DFT results

Compound  Theory  Remark  Result
Ru(CH3CH)Cp(CO)2 adsorbed on Ru(10-11)  RPBE//rev-vdW-DF2  the same calculation in rev-vdW-DF2 missed its lab check; some starts fell apart, so it may be short-lived  formation energy relative to Ru(s), CH4(g), H2O(g) and H2(g) 10.80 eV
Mo(110) with adsorbed CH3CHC  optB88-vdW//rev-vdW-DF2  the same calculation in rev-vdW-DF2 missed its lab check; some starts fell apart, so it may be short-lived  formation energy relative to CH4(g) and H2(g) 1.80 eV